First-principles data

Q: What does transition-state theory with Eckart tunneling on PW6B95-D3(BJ)//ωB97X-D3(BJ) give for the protolytic elimination of HCl from SnCl4 + HBr to form SnBrCl3 in the gas phase (remark: the same calculation in ωB97M-V missed its lab check on rates)?
A: The log10 of the rate constant in cm³ molecule⁻¹ s⁻¹ (100 °C, high-pressure limit) is -22.2, the log10 of the rate constant in cm³ molecule⁻¹ s⁻¹ (200 °C, high-pressure limit) is -20.2, the log10 of the rate constant in cm³ molecule⁻¹ s⁻¹ (300 °C, high-pressure limit) is -18.9 and the log10 of the rate constant in cm³ molecule⁻¹ s⁻¹ (400 °C, high-pressure limit) is -17.9.

Q: What does transition-state theory with Eckart tunneling on CCSD(T)//ωB97X-D3(BJ) give for the gas-phase abstraction SiH3N(CH3)2 + CF3 → SiH2N(CH3)2 + CHF3 (remark: this method's rates of abstraction were about tenfold off measurements)?
A: The log10 of the rate constant in cm³ molecule⁻¹ s⁻¹ (100 °C, high-pressure limit) is -16.3, the log10 of the rate constant in cm³ molecule⁻¹ s⁻¹ (200 °C, high-pressure limit) is -15.8, the log10 of the rate constant in cm³ molecule⁻¹ s⁻¹ (300 °C, high-pressure limit) is -15.5 and the log10 of the rate constant in cm³ molecule⁻¹ s⁻¹ (400 °C, high-pressure limit) is -15.2.

Task: estimate the transition-state theory with Eckart tunneling on PW6B95-D3(BJ)//ωB97X-D3(BJ) result for the gas-phase ligand exchange MoO2Cl2 + CH3C(O)OH → MoO2(CH3C(O)O)Cl + HCl (remark: the same calculation in ωB97M-V missed its lab check on rates).
Answer: log10 of the rate constant in cm³ molecule⁻¹ s⁻¹ (100 °C, high-pressure limit) -18.4, log10 of the rate constant in cm³ molecule⁻¹ s⁻¹ (200 °C, high-pressure limit) -17.7, log10 of the rate constant in cm³ molecule⁻¹ s⁻¹ (300 °C, high-pressure limit) -17.2 and log10 of the rate constant in cm³ molecule⁻¹ s⁻¹ (400 °C, high-pressure limit) -16.8

Task: estimate the transition-state theory with Eckart tunneling on PW6B95-D3(BJ)//ωB97X-D3(BJ) result for the oxidative addition Pt(CH3)2(g) + H2S(g) → PtH(CH3)2(SH)(g) (remark: the same calculation in ωB97M-V missed its lab check on rates; overstated, as the saddle lies below the reactants; may be far slower at low pressure).
Answer: log10 of the rate constant in cm³ molecule⁻¹ s⁻¹ (100 °C, high-pressure limit) -9.5, log10 of the rate constant in cm³ molecule⁻¹ s⁻¹ (200 °C, high-pressure limit) -9.9, log10 of the rate constant in cm³ molecule⁻¹ s⁻¹ (300 °C, high-pressure limit) -10.4 and log10 of the rate constant in cm³ molecule⁻¹ s⁻¹ (400 °C, high-pressure limit) -10.7

Q: What does transition-state theory with Eckart tunneling on PW6B95-D3(BJ)//ωB97X-D3(BJ) give for the oxidative addition CuI(g) + CH3OH(g) → CuH(CH3O)I(g) (remark: the same calculation in ωB97M-V missed its lab check on rates; needs a change of spin, so may be far slower; may be far slower at low pressure; a path in another spin may be far faster)?
A: The log10 of the rate constant in cm³ molecule⁻¹ s⁻¹ (100 °C, triplet path, high-pressure limit) is -50.2, the log10 of the rate constant in cm³ molecule⁻¹ s⁻¹ (200 °C, triplet path, high-pressure limit) is -42.3, the log10 of the rate constant in cm³ molecule⁻¹ s⁻¹ (300 °C, triplet path, high-pressure limit) is -37.1 and the log10 of the rate constant in cm³ molecule⁻¹ s⁻¹ (400 °C, triplet path, high-pressure limit) is -33.3.

Q: What does transition-state theory with Eckart tunneling on ωB97M-V//ωB97X-D3(BJ) give for the gas-phase ligand-exchange reaction MoO2Br2 + SiCl(CH3)3 → MoO2BrCl + SiBr(CH3)3 (remark: not checked against measurements)?
A: The log10 of the rate constant in cm³ molecule⁻¹ s⁻¹ (100 °C, high-pressure limit) is -30.1, the log10 of the rate constant in cm³ molecule⁻¹ s⁻¹ (200 °C, high-pressure limit) is -27.0, the log10 of the rate constant in cm³ molecule⁻¹ s⁻¹ (300 °C, high-pressure limit) is -25.0 and the log10 of the rate constant in cm³ molecule⁻¹ s⁻¹ (400 °C, high-pressure limit) is -23.5.

Task: estimate the transition-state theory with Eckart tunneling on CCSD(T)//ωB97X-D3(BJ) result for the gas-phase protolysis InCl3 + CH3C(O)OH → In(CH3C(O)O)Cl2 + HCl (remark: the same calculation in ωB97M-V missed its lab check on rates; overstated, as the saddle lies below the reactants; its basis overbinds saddles with such heavy atoms, so the barrier is probably too low).
Answer: log10 of the rate constant in cm³ molecule⁻¹ s⁻¹ (100 °C, high-pressure limit) -12.3, log10 of the rate constant in cm³ molecule⁻¹ s⁻¹ (200 °C, high-pressure limit) -12.7, log10 of the rate constant in cm³ molecule⁻¹ s⁻¹ (300 °C, high-pressure limit) -13.0 and log10 of the rate constant in cm³ molecule⁻¹ s⁻¹ (400 °C, high-pressure limit) -13.1

Q: What does transition-state theory with Eckart tunneling on r²SCAN-D4//ωB97X-D3(BJ) give for the gas-phase ligand transfer Co(acac)2 + SiH2I2 -> Co(acac)I + SiH2IOC(CH3)(CHC(CH3)(O)) (acac: acetylacetonate) (remark: not checked against measurements)?
A: The log10 of the rate constant in cm³ molecule⁻¹ s⁻¹ (100 °C, high-pressure limit) is -18.8, the log10 of the rate constant in cm³ molecule⁻¹ s⁻¹ (200 °C, high-pressure limit) is -18.3, the log10 of the rate constant in cm³ molecule⁻¹ s⁻¹ (300 °C, high-pressure limit) is -17.9 and the log10 of the rate constant in cm³ molecule⁻¹ s⁻¹ (400 °C, high-pressure limit) is -17.6.